First-principles data

cubic Nb₃Mo in No. 225, (331) surface plane / r²SCAN / surface energy: 2.61 J/m2
rhombohedral Ca₃WO₆ in No. 148 / r²SCAN / net magnetic moment: 0.00 μB/atom
Mg2ZnO3 in P-3m1 / DD-r2SCANH with spin-orbit coupling / excess of the least direct gap over the band gap by DD-r2SCANH: 0.12 eV
rhombohedral Mg₄TeSe₂S in No. 166 / r2SCAN+rVV10 / shear modulus: 45 GPa / Young's modulus: 110 GPa
cubic Ni₂Zn₃Ge in No. 227 / linear response in r2SCAN / electron-phonon coupling λ: 0.33
tetragonal BeSnSb₂ in No. 122 / HSE06+D3 / net magnetic moment: 0.00 μB/atom
monoclinic Sn₂Te₅ in No. 12 / r²SCAN / formation energy: -0.10 eV/atom
Li2CoF4 in Imma / r2SCAN+U / bulk modulus: 66 GPa
Ca2Ta2O7 in Fd-3m / HSE06 / lattice thermal conductivity in its best direction at 300 K by the Boltzmann equation in HSE06: 3.02 W/(m K)
tetragonal Rb₂BaPt₂(CN)₈ in No. 123 / HSE06 / calculated least direct gap: 2.80 eV
hexagonal Mg₂Ni₃Zn in No. 194 / r2SCAN, from the Fermi surface / mean plasma frequency: 4.18 eV
monoclinic ZrO₂ in No. 14 / r2SCANh / formation energy: -3.78 eV/atom; vs experiment: formation enthalpy -1100 kJ/mol (monoclinic, 298 K)
beta-SnB₄O₇ / r²SCAN / lattice thermal conductivity in its best direction at 300 K by the Boltzmann equation in r2SCAN: 8.16 W/(m K)
cubic MgTi₃N in No. 221 / r²SCAN / volume: 14.6 Å³/atom
Al2SbP in P-4m2, temperature: 300, grain: 20 / r²SCAN / lattice thermal conductivity in its best direction at 300 K by the Boltzmann equation in r2SCAN: 49.78 W/(m K) / mean lattice thermal conductivity with one isotope of each element at 300 K by the Boltzmann equation in r2SCAN: 45.65 W/(m K) / share of the heat-carrying phonons' scattering that is by four-phonon collisions at 300 K by the Boltzmann equation in r2SCAN: 10.4 % / free path beyond which half of the heat is carried at 300 K by the Boltzmann equation in r2SCAN: 294.2 nm / lattice thermal conductivity along a at 300 K by the Boltzmann equation in r2SCAN: 49.78 W/(m K) / lattice thermal conductivity along b at 300 K by the Boltzmann equation in r2SCAN: 49.78 W/(m K)
Y3Pt4Ge6 in P21/m, (011) surface / r²SCAN / work function: 3.65 eV
Y₂MgSe₄ spinel / perturbation theory (r2SCAN) / electronic permittivity, as AMSET was given it: 5.6
tetragonal Mn₁₂Ge₅ in No. 87, (110) surface plane / r²SCAN / surface energy: 1.30 J/m2
orthorhombic Hf₂ZnC in No. 63 / the Boltzmann equation for a metal (on r2SCAN's electron-phonon coupling, with PBEsol's spin-orbit correction) / mean free path of electrons at 300 K in r2SCAN, with any correction for spin-orbit coupling: 6.7 nm / phonon-limited resistivity at 300 K in r2SCAN, with any correction for spin-orbit coupling: 31.37 μΩ cm / resistivity at 300 K of a square wire 8 nm wide in r2SCAN, with any correction for spin-orbit coupling: 34.8 μΩ cm / Drude lifetime of the electrons at 300 K in r2SCAN, with any correction for spin-orbit coupling: 11.5 fs / ratio of the highest to the lowest resistivity by direction: 2.23 / phonon-limited resistivity at 300 K along the best direction: 24.09 μΩ cm
cubic Nd₆TbTe₈ in No. 225 / r²SCAN / formation energy: -1.71 eV/atom
CaCu5-type YCu5 in P6/mmm / r2SCAN+rVV10 / calculated band gap: 0.00 eV
triclinic Sr₃Ge₂B₆O₁₆ in No. 2, (010) surface plane / r²SCAN / surface energy: 0.82 J/m2
orthorhombic ZnSiAsP in No. 24 / perturbation theory (r2SCAN) / electronic permittivity, as AMSET was given it: 10.2
orthorhombic ordered Mg₀.₇₅Zn₀.₂₅Se in No. 31, temperature: 300 / r²SCAN / lattice thermal conductivity in its best direction at 300 K by the Boltzmann equation in r2SCAN: 12.66 W/(m K) / mean lattice thermal conductivity with one isotope of each element at 300 K by the Boltzmann equation in r2SCAN: 13.03 W/(m K) / share of the heat-carrying phonons' scattering that is by four-phonon collisions at 300 K by the Boltzmann equation in r2SCAN: 15.4 % / free path beyond which half of the heat is carried at 300 K by the Boltzmann equation in r2SCAN: 121.0 nm / lattice thermal conductivity along a at 300 K by the Boltzmann equation in r2SCAN: 12.41 W/(m K) / lattice thermal conductivity along b at 300 K by the Boltzmann equation in r2SCAN: 11.84 W/(m K)
orthorhombic CaTi₂SnO₆ in No. 38 / r2SCAN with the gap of HSE06, with independent particles / highest principal long-wave refractive index: 2.20 / energy of the single oscillator that stands for its dispersion: 7.5 eV
tetragonal BaPd₂Sb₂ in No. 129, (112) surface plane / r²SCAN / work function: 3.72 eV
orthorhombic BiCuTe₂ in No. 62 / r2SCAN, of the electrons alone, at long wavelengths / birefringence: 0.634 / refractive index: 4.419
Tb2GeSi in Amm2 / r²SCAN / density: 7.78 g/cm³ / energy above competing phases: 8 meV/atom / states at Fermi level: 0.46 per eV per atom
CuAu-ordered CuInS₂ / r²SCAN / lattice thermal conductivity in its best direction at 300 K by the Boltzmann equation in r2SCAN: 10.00 W/(m K)
tetragonal Zr₃P in No. 86, (130) surface plane / r²SCAN / surface energy: 1.94 J/m2
cubic Lu₃Au₃Sb₄ in No. 220 / strained cells' levels (r2SCAN, without spin-orbit coupling) / electrons' deformation potential: 1.6 eV
Ba3SrLu2Bi2O12 in P-4m2 / r²SCAN / electronic permittivity: 4.49 / lowest optical vibration at Γ: -124 cm⁻¹ / highest vibration at Γ, with the longitudinal shift: 723 cm⁻¹